Calculated properties

WC gives PtZn7 [Fm-3m] a formation energy from the elements of -0.19 eV/atom.
MS-PBEl gives AlIn3Ge4O14 [R-3m] (remark: doubtful: it includes the strain energy of another functional's geometry) a formation energy from the elements of -1.64 eV/atom.